rhombohedral BaBiO3 (R-3), Hf substituting for Ba, 1 in 8 by rev-vdW-DF2 (remark: doubtful: it includes the strain energy of another functional's geometry) => ΔE_sub -2.19 eV
ScGaAl4N6 (P3m1), P on the N site (site 2 of 6), 1 out of 24 by DFT-LDA (remark: doubtful: it includes the strain energy of another functional's geometry) => ΔE_sub 4.41 eV
orthorhombic beryllium silicon nitride (Pna21), Cr on the Si site, 1 out of 8 by r2SCAN+rVV10 (remark: doubtful: it includes the strain energy of another functional's geometry) => ΔE_sub 3.04 eV
SnSi3C2Ge2 (P3m1), Bi on the Si site (next to 3 C and 1 Ge), 1 out of 12 by AM05 (remark: doubtful: it includes the strain energy of another functional's geometry) => ΔE_sub 0.52 eV